Calculated properties

Formula  Space group  Case  Method  Result
Co2CuGe2  P2/c  Si_{Ge} defect (9-fold site), 1/12 substitution  MACE-MPA-0 (machine-learned potential)  substitution energy E_sub -0.46 eV
MgMo2Si2  P4/mbm  Ta substituting for Mo, 1 in 12  HSE06  electronic density of states near the Fermi level (within about 0.4 eV) 0.137 states/eV per atom